Calculated properties

| Formula | Symmetry | System | Method | Nb-site substitutional solution enthalpy of Ga [eV] | Solution energy of Ga on the Nb site at saturation [eV] | Volume change per Ga atom substituting for Nb [Å^3] | Binding energy between a vacancy and substitutional gallium on the niobium site [eV] |
|---|---|---|---|---|---|---|---|
| rock-salt NbC | Fm-3m | dilute Ga solute | r2SCAN | 2.50 | 2.54 | -1.1 | 0.23 |